## NaCa2ScBr8 in P2/m
r2SCAN+rVV10 results
principal component of the electric field gradient at the sodium site: -0.52 ×10²¹ V/m²
EFG asymmetry parameter η at the Na site: 0.78
modulus of the sodium nuclear quadrupole coupling e²Qq/h: 1.30 MHz
highest-frequency Na NQR line: 0.715 MHz
principal component of the electric field gradient at the calcium site: 0.81 ×10²¹ V/m²
EFG asymmetry parameter η at the Ca site: 0.54